DFT results

crystal; space group; system; functional; remark; result
intermetallic IrRu; #221; -; MACE-MPA-0 (machine-learned potential); -; heat of formation 0.59 eV atom⁻¹
YZr3Al8; P3m1; -; DFT-r2SCAN; -; resistivity ρ at 300 K 32.2 micro-ohm cm
L12 NiPt3; #221; -; vdW-DF-C09; doubtful; magnetic moment per atom 0.31 μB/atom
intermetallic La2ScAg3; #123; on the lattice of Ca2ScAg3; DFT-r2SCAN; -; product of resistivity and electron mean free path along the c direction 17.85 10⁻¹⁶ Ω m²